Computed values

r2SCAN+rVV10 gives a surface Al atom (bonded to 3 O, and to N of the adsorbate; 0.4 Å above the adsorbate-free surface's top heavy atom) beside intact adsorbed SiH2(NEt2)2 on clean (0001) face of Al₂O₃ in the alpha phase (coverage 0.73 per nm²) (remark: partly dissociated, with a bond stretched by over 18%) a distance from Al to its nearest bonded O neighbour of 1.70 Å, a largest bond length d(Al–O) of 1.85 Å and a r(Al_surf–N_ads) of 1.88 Å.